Computed values

Compound & Symmetry & Case & Functional & Remark & Calculated bandgap [eV] \\
\hline
trigonal ordered W$_{0.5}$Mo$_{0.5}$S$_{1.5}$Te$_{0.5}$ & P3m1, #156 & under biaxial strain of -1.5% in the (0001) plane & HSE06 & - & 0.8 \\
rhombohedral SnPbP$_{2}$ & R3m, #160 & with the lattice vectors of PbSnAs$_{2}$ & LDA & doubtful: the gap is so narrow that the bands may be crossed or inverted & 0.1 \\
NaLaSn2O6 & P4/mmm & - & PBEsol & - & 1.6 \\
tetragonal ordered Rb$_{0.5}$K$_{0.5}$Br$_{0.5}$I$_{0.5}$ & P4/mmm, #123 & (001) plane strained biaxially by +3.6%, remaining dimensions unchanged & PBE & - & 3.8 \\